First-principles data

compound  space group  system  theory  remark  result
neutral N atom interacting with a neutral Sr atom in vacuum  -  head-on impact, CM-frame energies, lowest electronic state obtained  scalar-relativistic LDA  not checked against measurements  turning-point distance for a collision energy of 1000 eV 0.4103 Å; turning-point distance for a collision energy of 3000 eV 0.2629 Å
gas-phase reaction HN(CH3)2 + cyclo[CH2SiH2CH2SiH2] → CH3N(CH3)SiH2CH2SiH2CH3  -  second reactant: a molecular model of a carbosilane ring of two Si; surface modeled: a low-k organosilicate  ωB97X-D3(BJ)  -  reaction entropy change ΔS at 298 K and a pressure of 1 bar -142.4 J/(mol K); change in zero-point energy on reaction 4.2 kJ mol⁻¹
bare Mo(110)  -  Si(NCO)4 adsorbed, 1.12 nm² cell, gas at 10 Pa  transition-state theory on r2SCAN+rVV10  -  log10(equilibrium coverage) of the molecularly adsorbed species at 250 °C, as a fraction of sites and with reactions neglected 0.0
fcc rhodium (111) junction containing 7.1 fluorine atoms per square nanometre at the interface  -  lower layer first, close-packed directions parallel, aligned electrodes  r2SCAN + Landauer transport  this method missed its lab check on sharp joins of pure metals; an idealized interface  RA product 0.409 fΩ m²; mean probability of electron backscattering at the interface 47.0 %; Landauer G/A 1.150 ×10¹⁵ S/m²
cubic boron arsenide  F-43m  Co substitutional on B (Co_B), defect charge -1, spin moment 3 μB, concentration 1·10²⁰ cm⁻³, neglecting scattering by free electrons and holes  r2SCAN + T-matrix and Boltzmann transport  this method missed its lab check on dopants that give free carriers; leaves out scattering by the defect's spin or reorientation  mean phonon-defect scattering rate τ⁻¹ at 1.5 THz from the mass perturbation VM alone 0.10 ns⁻¹; mean phonon-defect scattering rate τ⁻¹ at 2 THz from the mass perturbation VM alone 0.37 ns⁻¹; mean phonon-defect scattering rate τ⁻¹ at 3 THz from the mass perturbation VM alone 2.9 ns⁻¹; mean phonon-defect scattering rate τ⁻¹ at 4 THz from the mass perturbation VM alone 20 ns⁻¹; mean phonon-defect scattering rate τ⁻¹ at 6 THz from the mass perturbation VM alone 18 ns⁻¹; mean phonon-defect scattering rate τ⁻¹ at 8 THz from the mass perturbation VM alone 8.6 ns⁻¹
amorphous InGaZnO4  -  Zn atom (bonded to 5 O; to 4 O without the defect; 4.00 Å from the defect) at interstitial H (charge -1; as H on metal; nearest metals Zn at 1.8 Å, In at 2.0 Å, Ga at 2.8 Å, Ga at 3.1 Å and In at 3.2 Å)  r²SCAN  such values missed their lab check; a learned potential made the glass; usually not the lowest form at this charge  QCC C_Q for Zn-67 -21.8 MHz; asymmetry parameter of the nuclear quadrupole interaction 0.50
dissociative ionization of gaseous Sc(NCO)3 to Sc(NCO)2⁺ + NCO + 2e⁻ by electron impact  -  -  r2SCAN-D4//ωB97X-D3(BJ)  not checked against measurements  thermochemical reaction threshold ΔE(0 K) 11.81 eV
SiI4_ads → SiI3_ads + I_ads on silicon-terminated NbSi2(10-12)  -  -  harmonic transition-state theory on r2SCAN+rVV10//rev-vdW-DF2  the same calculation in rev-vdW-DF2 missed its lab check on barriers; it probably has a faster way to split  200 °C forward rate constant, log10(k/s⁻¹) 9.4; 300 °C forward rate constant, log10(k/s⁻¹) 10.0; 400 °C forward rate constant, log10(k/s⁻¹) 10.4; common logarithm of the rate constant of the back reaction in s⁻¹ per site, at 300 °C and unit coverages -5.3; log10 of the reaction probability per gas-surface collision at 300 °C -0.2
gas-phase dissociative ionization e⁻ + (SiMe2O)3 → C6H17O3Si3 (SMILES [CH2][Si]1(C)O[Si](C)(C)O[Si](C)(C)O1) + H⁺ + 2 e⁻  -  parent molecule: hexamethylcyclotrisiloxane  ωB97M-V//ωB97X-D3(BJ)  not checked against measurements  thermochemical reaction threshold ΔE(0 K) 17.80 eV
monoclinic HfO2  P21/c  vacancy of Hf, net spin 0 μB at charge 0 and 1 μB at charge -1  r²SCAN  a lower electronic state was found; such values missed their lab check  E_rel (q = 0, from the q = -1 geometry) 1.56 eV; E_rel (q = -1, from the q = 0 geometry) 3.56 eV
SrTiO3 (perovskite, 4 f.u.) with Y-for-Ti substitution (×1) and interstitial H (×1)  -  stress-free P1 cell, most stable ordering found, pseudocubic frame with a ≤ b ≤ c  r2SCAN+rVV10  this method missed its lab check; the cell is polar, so this may be a frozen ferroelectric's response; omits the quantum motion that keeps real SrTiO3 non-polar  soft-mode wavenumber along a 93 1/cm; frequency of the b-polarised soft phonon 113 1/cm; soft-mode frequency (E ∥ c) 174 1/cm; relative weight of the soft mode in the phonon part of the permittivity (E ∥ a) 0.24; soft-mode fraction of the ionic dielectric constant along b 0.30; relative weight of the soft mode in the phonon part of the permittivity (E ∥ c) 0.15
W segregated to the coincidence interface between Ru(0001) and Si-terminated 3C-SiC(111)  -  area per solute 0.76 nm², supercell with 4:3 surface cells, rotation angle 30°, in-plane strains in SiC of 1.4% and 1.4%  GGA-PBEsol  the same calculation in r2SCAN missed its lab check; an idealized interface, with no sites tried inside the SiC  solute-induced change in the work of separation per solute atom in the Rice-Wang model, solute on the Ru side after fracture (negative = embrittling) 0.05 eV
Be on the Al site at the 180° domain boundary on the (10-10) plane in wurtzite AlN  -  zigzag inversion domain wall IDB*, defect charge -1, one defect in every 185 Å² of wall plane, wall held planar throughout its motion  r2SCAN+rVV10  not checked against measurements; uncorrected for its images' field, which can attract the wall  energy barrier for the domain wall to step through the defect in the easier direction 5.440 eV; activation energy of the single wall step that crosses the defect, taken in the harder direction 5.637 eV; overall DW propagation barrier across the defect site (easier direction) 6.195 eV; overall energy barrier for the domain wall to pass the defect, harder direction 6.195 eV
reaction 3/2 [RhCl(PF3)2]2(g) + 11/4 Si2H6(g) → Rh3Si4(s) + 6 PF3(g) + 3/2 SiCl2(g) + 33/4 H2(g)  -  -  optB88-vdW//rev-vdW-DF2  this method missed its lab check, putting depositions too far uphill  reaction energy from total electronic energies -2.37 eV; Gibbs free energy of reaction at 200 °C and 1 bar partial pressure of each gas -10.35 eV; Gibbs free energy of reaction at 300 °C and 1 bar partial pressure of each gas -11.84 eV; Gibbs free energy of reaction at 400 °C and 1 bar partial pressure of each gas -13.31 eV
4H-silicon carbide  -  vacancy-N pair (V_Si–N_C), 4H phase, -1 charge state, spin-1 state, on the C h site and the Si k site, near-Cs symmetry  HSE  such values missed their lab check; not corrected for spin contamination  spin-spin dipolar zero-field splitting parameter D 1909 MHz; magnitude of the zero-field splitting parameter E (spin-spin contribution only) 217 MHz
coincidence interface of Ru(0001) with bcc Ta(110)  -  CSL-type match of 6:5 surface cells, in-plane rotation 19.5°, Ta strain 0.2% and -1.8%  r²SCAN  not checked against measurements; an idealized interface  Wcl inside Ru (interfacial Ru layer stays attached) 4.83 J/m²
clean Si(001)-2×1  -  reaction SiH3Cl(g) → SiH2Cl* + H* (dissociative adsorption; SiH2Cl goes to the Ge atom and H to the Si atom) at the two atoms of one dimer (bare Si and bare Ge), 2.36 nm² cell  r2SCAN+rVV10  not checked against measurements  precursor-state adsorption energy before reaction (negative = bound) -0.50 eV; energy of the product relative to the separated reactants -2.04 eV
gas-phase reaction SiH2I2 → SiHI + HI  -  -  PBE0-D3(BJ)//ωB97M-V  not checked against measurements; the saddle lies below the separated products  single-step barrier height in enthalpy at 298 K 224.8 kJ mol⁻¹
pristine Ru(0001)  -  reaction [C2H5O]* + Hf(NEtMe)4 → NEtMe* + [C2H5O]Hf(NEtMe)3 (Hf(NEtMe)4 = tetrakis(ethylmethylamido)hafnium) at a full inhibitor layer of ethanol (bound by EtOH → C2H5O* + ½ H2; 5.7 per nm²), less one molecule per cell,, surface cell area 1.57 nm²  r2SCAN+rVV10  an unconfirmed saddle  TS bond length of the reacting Hf–O pair 2.02 Å; TS bond length of the reacting Hf–N pair 2.37 Å; TS bond length of the reacting N–Ru pair 2.80 Å
amorphous SiO2 with 4.1 OH/nm²  -  reaction [C4H7O2]* + Ru(EtCp)2 → EtCp* + [C4H7O2]Ru(EtCp) (Ru(EtCp)2 = bis(ethylcyclopentadienyl)ruthenium) at a full inhibitor layer of butanoic acid (bound by nPrCOOH + OH* → C4H7O2* + H2O; 3.4 per nm²), less one molecule per cell,, surface cell area 1.45 nm²  optB88-vdW//r2SCAN+rVV10  not checked against measurements; from a constrained structure, not a true saddle; one patch of a glass that a learned potential made; the slab has a lower form  transition-state level, with the zero of energy at the separated reactants 2.72 eV; activation energy from the adsorbed state 3.77 eV
alpha-Al2O3  R-3c  interstitial H, charge +1, no free-carrier scattering, 1e20 defects/cm³  HSE06 (partly with r2SCAN force constants) + T-matrix and Boltzmann transport  the same calculation in r2SCAN missed its lab check on dopants that give free carriers; the defect's scattering is probably a little low  mode-averaged phonon-defect scattering rate at 2 THz with only the interatomic force constants (IFCs) perturbed 0.18 ns⁻¹; mode-averaged phonon-defect scattering rate at 3 THz with only the interatomic force constants (IFCs) perturbed 1.0 ns⁻¹; mode-averaged phonon-defect scattering rate at 4 THz with only the interatomic force constants (IFCs) perturbed 4.0 ns⁻¹; mode-averaged phonon-defect scattering rate at 6 THz with only the interatomic force constants (IFCs) perturbed 39 ns⁻¹; mode-averaged phonon-defect scattering rate at 8 THz with only the interatomic force constants (IFCs) perturbed 58 ns⁻¹; mode-averaged phonon-defect scattering rate at 12 THz with only the interatomic force constants (IFCs) perturbed 93 ns⁻¹
cubic indium oxide  -  Li substitutional on In (Li_In), charge -1, spin 1/2, on the In site with 6 O at a mean 2.19 Å, about C1 symmetry, nucleus: In with 6 O at 2.13 to 2.28 Å, 4.77 Å from the atom with the most spin  DD-PBE0 on HSE06 geometries  this charge is never the stable one; the isotropic part lacks core polarization  ¹¹⁵In isotropic hyperfine constant -35.8 MHz; ¹¹⁵In dipolar hyperfine coupling T (A∥ = A_iso + 2T) 1.62 MHz
non-crystalline SiO2 with 1 mol of OH per 6 mol of Si (simulation cell Si36O75H6)  -  reaction Si-OH + H2O → Si-OH + H2O of one molecule with one Si-OH bond, at one 1.6 Å bond picked as typical, with the attacked Si bonded to 4 O, and the leaving O to 1 H and 1 Si at an angle of 126° to the bond, before the molecule comes  r2SCAN+rVV10  the glass is a bond-switching model  net charge on the attacked Si by Bader partitioning 3.26 e; Bader charge on the leaving O atom -1.46 e
amorphous indium gallium zinc oxide with an atomic ratio of In:Ga:Zn = 1:4:1  -  O atom (bonded to 2 In and 2 Ga; 3.34 Å from the defect) at interstitial H (charge +1; as a hydroxyl; nearest metals Ga at 2.5 Å, Ga at 2.5 Å, Ga at 2.7 Å, Ga at 2.7 Å and Ga at 2.8 Å)  r²SCAN  such values missed their lab check; a learned potential made the glass; the sign means little, as η is near 1  C_Q (e²qQ/h) of ¹⁷O 2.00 MHz; asymmetry parameter of the nuclear quadrupole interaction 0.90
a regular C-C bond with added H near the interface of SiO2 on the polar faces of 4H-SiC (model 4)  -  1.1 Å into the 4H-SiC from interface 1, the Si face, (0001), of 4H-SiC against SiO2  HSE  one site in one model; the passivant doesn't stay bonded at the defect; the defect moves or rebonds away from this site; not checked against measurements  detachment energy of hydrogen as a free atom, with the charge state staying at 0 1.43 eV
gas-phase dissociative electron attachment e⁻ + MgH(OMe) → Mg(OMe) + H⁻  -  -  PBE0-D3(BJ)//ωB97X-D3(BJ)  not checked against measurements  thermochemical reaction threshold ΔE(0 K) 2.20 eV
HF on the TiN(111) surface with a full monolayer of O substituting for the next N layer  -  molecularly adsorbed at 1.08 per nm²  r2SCAN+rVV10  an idealized termination  shortest H-bond distance r(H···O), adsorbate F-H donor 1.76 Å; largest Δr(F–H) upon adsorption 0.012 Å
CH3CNCH3 adsorbed on Al-terminated θ-CuAl2(001)  -  -  r2SCAN+rVV10//rev-vdW-DF2  the same calculation in rev-vdW-DF2 missed its lab check  energy of formation from CH4(g), NH3(g) and H2(g) 2.54 eV
wurtzite AlN with Mg on 25% of the cation sites and Hf on 25% of the cation sites  -  stress-free, one quasi-random Al24Mg12Hf12N48 cell, lowest unconstrained path found for polarization reversal in 48 formula units  HSE06 on r2SCAN+rVV10 geometries  not checked against measurements  energy barrier to polarisation reversal, ΔEb 28.7 meV per formula unit
rutile SnO2 (201)[010] symmetric tilt grain boundary  -  -  r²SCAN  not checked against measurements; may depend on the cell's size  work of separation per unit area 1.61 J/m²
the aqueous cleavage of the Ge-O bond of GeH2(SiH3)-OH (a cluster model of SiGe) by acid hydrolysis with H3O⁺  -  3 further explicit waters, etchant at 1 mol/L, associative path  LC-ωPBE-D3(BJ)/SMD//B3LYP-D4  this method missed its lab check  ΔG of the reactant complex vs. separated reactants (25 °C) 22.8 kJ mol⁻¹; Gibbs energy of activation for TS1 measured from the separated reactants (Ge-O formation and H transfer, 25 °C) 32.7 kJ mol⁻¹; G(adduct intermediate) − G(separated reactants) at 25 °C 26.0 kJ mol⁻¹; G(product complex) − G(separated reactants) at 25 °C 22.4 kJ mol⁻¹
unsupported (011) nanosheet comprising 8 cationic layers of orthorhombic Pca21-ZrO2  -  [001] polar axis, NH groups replacing oxygen one for one, 1 per 38 Å² on each face, face polarity from the unrelaxed cut  r2SCAN+rVV10  not checked against measurements; the film left that phase as it relaxed, and what it became depends on the search; rough, as the bare film leaves this phase  total-energy change per substitution of NH for O on the bare film, with uptake of NH3 and release of H2O (negative when energetically favoured) 1.214 eV